Calculated properties

| Compound | Space group | System | Theory | Remark | Result |
|---|---|---|---|---|---|
| NbNiSi | F-43m, #216 | tantalum on the niobium site (Ta_Nb), sublattice concentration 1/8 | DFT-r2SCAN | doubtful: it includes the strain energy of another functional's geometry | energy of substitution 0.1 eV |
| NbSiAs | P4/nmm, #129 | vanadium on the niobium site, sublattice concentration 1/8 | r2SCAN+rVV10 | - | D(E) averaged from about 0.4 eV below to about 0.4 eV above EF 0.231 states/eV per atom |